Simulation summary

* inward transport of boron atoms at the (110)-oriented rhodium surface, 1.6 B atoms/nm², from its most stable site up to 2.15 Å deep to that 2.15 to 4.3 Å deep: rev-vdW-DF2 + harmonic transition-state theory (remark: not checked against measurements; a host atom moved far off its site) decadic logarithm of the 200 °C rate coefficient in s⁻¹ -9.8, decadic logarithm of the 300 °C rate coefficient in s⁻¹ -5.9, decadic logarithm of the 400 °C rate coefficient in s⁻¹ -3.1
* penetration of atomic fluorine into the silicon-terminated (021) surface of ZrSi2, axes c < a < b, 1.6 F atoms/nm², from its most stable site up to 2.58 Å deep to that 2.58 to 5.16 Å deep: rev-vdW-DF2 + harmonic transition-state theory (remark: not checked against measurements; the saddle leads to a state with a displaced host atom) decadic logarithm of the 200 °C rate coefficient in s⁻¹ 4.0, decadic logarithm of the 300 °C rate coefficient in s⁻¹ 5.5, decadic logarithm of the 400 °C rate coefficient in s⁻¹ 6.6